We ran rev-vdW-DF2 on AgCu₅ (P4/mmm) and found that its mean density of states in a window of roughly ±0.2 eV centred on E_F is 0.304 states/eV per atom. We ran MS-B86bl on Cs₆OPo₂ (P3̄m1) and found that its volume is 49.1 Å^3/atom.